{"formula": "am-InGaZnO4", "case": "O atom (bonded to 1 Ga and 3 Zn; 3.35 Å from the defect) at interstitial H (charge -1; as a hydroxyl; nearest metals Ga at 2.4 Å, Ga at 2.5 Å, Ga at 2.7 Å, In at 2.8 Å and Ga at 2.9 Å)", "xc": "r²SCAN", "remark": "not checked against measurements; a learned potential made the glass; it may ionize in a larger cell; metals trap two of the electrons, and in HSE06 such forms are almost never as stable as charge +1; without the cell's charged background, about 0.2 eV higher per unit of positive charge; with the core hole its sign may differ", "initial-state ΔBE(O 1s) vs. the O mean in the defect-free film [eV]": 0.30, "ΔEB(O 1s, initial state) with respect to the same site in the defect-free cell [eV]": -0.15}
{"formula": "a-In-Ga-O (cation ratio In:Ga = 1:2)", "case": "O atom (bonded to 1 In and 2 Ga; 2.59 Å from the defect) at an O vacancy holding two H (charge 0; as two H on metals; the missing O was bonded to 4 Ga; nearest metals Ga at 1.6 Å, Ga at 2.1 Å, Ga at 2.3 Å, Ga at 2.3 Å and Ga at 3.2 Å)", "xc": "r²SCAN", "remark": "not checked against measurements; a learned potential made the glass; with the core hole its sign may differ", "initial-state ΔBE(O 1s) vs. the O mean in the defect-free film [eV]": 0.07, "ΔEB(O 1s, initial state) with respect to the same site in the defect-free cell [eV]": -0.32}
{"formula": "a-In-Ga-O (cation ratio In:Ga = 3:1)", "case": "O atom (neighbours Ga at 1.86 Å (which has 4 O), Ga at 1.88 Å (4 O), In at 2.43 Å (6 O)), sample 2, generated by quenching, no defect introduced", "xc": "r²SCAN", "remark": "not checked against measurements; a learned potential made the glass", "initial-state ΔBE(O 1s) vs. the O mean in the defect-free film [eV]": 0.22}